| Compound | Space group | Method | Mean Bader charge (Sc) [e] | Mean Bader charge (Rh) [e] | Mean Bader charge (As) [e] |
|---|---|---|---|---|---|
| scandium rhodium arsenide Sc3Rh7As4 | C2/m | r2SCAN meta-GGA | 1.64 | -0.51 | -0.34 |